Computed values

Calculations on the transition state for diffusion of N into the Al-terminated γ-TiAl(110) surface (indices of the four-atom cell, the most weakly bound atom of an adsorbed layer of 4.4 N atoms/nm² (3 per cell), with the others left on the surface, between its most stable site on the surface and that up to 2.15 Å deep) with rev-vdW-DF2 yield a height of N above the clean surface's top atoms of -1.43 Å, a distance from N to the nearest Al of 1.87 Å, a distance from N to the nearest Ti of 1.91 Å, a distance from N to the nearest other N of the layer of 3.07 Å and a Bader charge of N of -2.01 e.
With rev-vdW-DF2, we obtain for the transition state for diffusion of N into the Rh(100) surface (the most weakly bound atom of an adsorbed layer of 5.2 N atoms/nm² (3 per cell), with the others left on the surface, between its most stable site on the surface and that up to 2.15 Å deep) a height of N above the clean surface's top atoms of -0.30 Å, a distance from N to the nearest Rh of 1.82 Å, a distance from N to the nearest other N of the layer of 3.73 Å and a Bader charge of N of -0.77 e.